Computed values

| Compound | Symmetry | Functional | Hole effective mass (harmonic mean over directions) [mₑ] |
|---|---|---|---|
| Mg6 Se1 Te7 Zn2 | No. 44 | DFT (PBEsol) | 0.471 |